Q: What does r2SCAN+rVV10 give for RbGa3 (I-4m2)?
A: The heat of formation is -0.23 eV per atom.

Q: What does r2SCAN give for Ca2UO5 (C2/c)?
A: The heat of formation is -3.41 eV per atom.